Simulation summary

| Compound | Space group | Case | observed | Method | Remark | Result |
|---|---|---|---|---|---|---|
| LiPbF3 | R3c, No. 161 | (21-31)-oriented surface | - | r2SCAN meta-GGA | - | surface energy per unit area 0.53 J/m^2 |
| NiRuS4 | P2_1/c, No. 14 | - | - | r2SCAN meta-GGA | - | formation energy from the elements -0.55 eV/atom |
| Ag(NO3)2 | C2/c, No. 15 | - | - | r2SCAN+rVV10 | - | net magnetization 0.00 μB/atom |
| DyRhO3 | Pnma, No. 62 | (010)-oriented surface | - | r2SCAN meta-GGA | may be polar | surface energy per unit area 2.17 J/m^2 |
| Ti4GaC2 | Cmcm, No. 63 | - | - | r2SCAN meta-GGA | - | calculated density 5.21 g/cm³; cohesion energy 6.06 eV/atom; N(EF) 0.502 per eV per atom |
| CrSb2 | C2/c, No. 15 | - | - | r2SCAN meta-GGA | - | formation energy from the elements 0.06 eV/atom |
| CdZn2Se3 | Cc, No. 9 | Li atom occupying a Zn lattice site (LiZn) | - | a hydrogen-like model (on r2SCAN+rVV10's band mass) | a hydrogen-like estimate | deepest defect transition level, from the nearer of the VBM and CBM 0.08 eV; acceptor ionization energy 0.08 eV |
| Ni5Pd7 | C2/m, No. 12 | (001)-oriented surface | - | RPBE | on the second side of (001), next to Ni and Pd | RPBE energy of H2O fragments coadsorbed on neighboring sites 0.26 eV |
| SrRuGe | P4/nmm | - | - | r2SCAN+rVV10 | - | compression modulus 53 GPa |
| ScTaN2 | P6_3/mmc, No. 194 | temperature: 1600 | - | PET-MAD, by classical dynamics | - | mean linear thermal expansion coefficient from 300 to 1600 K by molecular dynamics with a universal interatomic potential 8.2 ×10⁻⁶ K⁻¹ |
| Er2C2Se | C2/c, No. 15 | - | - | r2SCAN meta-GGA | - | G 43 GPa; Young's modulus 112 GPa |
| Na2SnSe3 | Cc, No. 9 | - | Na2SnSe3 (orthorhombic): density = 3.86 g/cm³ (single crystal, calculated from X-ray cell) | r2SCAN+rVV10 | - | calculated density 3.70 g/cm³; ΔE vs. competing phases 51 meV/atom; cohesion energy 3.20 eV/atom |
| Mn3Sn2Ge | P6/mmm, No. 191 | - | - | r2SCAN meta-GGA | - | compression modulus 95 GPa |
| Hf3GeO8 | I-42m, No. 121 | interstitial Ag (Ag_{i}) | - | r2SCAN, against HSE06's band edges | - | donor ionization energy 1.89 eV; acceptor ionization energy 4.50 eV; deepest defect transition level, from the nearer of the VBM and CBM 1.89 eV |
| ordered Hf0.75Zr0.25O2 | P-1, No. 2 | - | - | HSE06 hybrid DFT | - | high-frequency dielectric constant 4.33; wavenumber of the lowest optical phonon at the Γ point 88 1/cm; highest phonon frequency at Γ with the non-analytical term correction 811 1/cm |
| CsAgHfSe3 | Cmcm | - | - | r2SCAN+rVV10 | - | formation energy from the elements -1.22 eV/atom |
| YIn15Sb16 | Cm, No. 8 | (041)-oriented surface | - | r2SCAN+rVV10 | - | surface energy per unit area 0.49 J/m^2 |
| HoRuSi2 | P21/m | - | - | r2SCAN meta-GGA | - | calculated density 7.67 g/cm³; ΔE vs. competing phases 9 meV/atom; N(EF) 0.38 per eV per atom |
| CrVO4-type InPO4 | - | - | band gap = 3.8 eV | HSE06 hybrid DFT | - | theoretical Eg^dir 4.84 eV; theoretical SOC-corrected band gap 4.54 eV |
| CuCdAlTe3 | Cc | (101) surface | - | r2SCAN meta-GGA | - | surface energy per unit area 0.33 J/m^2 |
| RbCuZrTe3 | P2_1/m, No. 11 | - | - | r2SCAN+rVV10 | - | theoretical electronic band gap 0.13 eV |
| HfCu2P2 | P-3m1, No. 164 | - | - | r2SCAN meta-GGA | - | elongation of the Wulff shape 1; particle flatness (Wulff model) 1.17; surface area fraction of the dominant form on the equilibrium crystal shape 80 %; average surface energy of the equilibrium crystal shape 0.735 J/m^2; nanoparticle formation energy (size 5 nm) -0.613 eV/atom; equilibrium crystal shape (ECS) sphericity Ψ 0.84 |
| LiLaSb | P4/nmm, No. 129 | - | - | r2SCAN+rVV10 | - | maximum local moment m_max 0.10 μ_B; Js 0.00 T; modulus of the electron spin polarization P(EF) 0.00 %; lowest energy among non-FM spin configurations, referenced to FM -10 meV per magnetic atom |
| NaLi2MnO4 | Pmn2_1, No. 31 | - | - | r2SCAN+U | - | G 28 GPa; Young's modulus 73 GPa |
| Sr7Mg16GaO24 | Fmm2, No. 42 | - | - | r2SCAN meta-GGA | - | compression modulus 115 GPa |
| NaMo3S3 | P6_3/m, No. 176 | - | - | r2SCAN meta-GGA | - | formation energy from the elements -0.86 eV/atom |
| Zr5Pb3 | P6_3/mcm, No. 193 | - | - | r2SCAN meta-GGA | - | G 46 GPa; Young's modulus 120 GPa |
| Y4Mg3Co2 | P2/m | - | - | r2SCAN+rVV10 | - | compression modulus 48 GPa |
| AgZn7Hf8F48 | P-1, No. 2 | - | - | PBE0 | - | formation energy from the elements -3.36 eV/atom |
| Zr3Co | P-3m1 | (01-13) surface | - | r2SCAN meta-GGA | - | electron work function 3.74 eV |
| BaSm2S4 | Pnma | (001) surface | - | band alignment in G0W0 (on r2SCAN's bands) | about 1.5 eV more on a face of like energy | G0W0 driving force for photocatalytic hydrogen evolution at pH 7 0.25 eV |
| Pd2In | Pnma | - | - | r2SCAN meta-GGA | - | calculated density 10.97 g/cm³; ΔE vs. competing phases -10 meV/atom; cohesion energy 4.09 eV/atom; N(EF) 0.40 per eV per atom |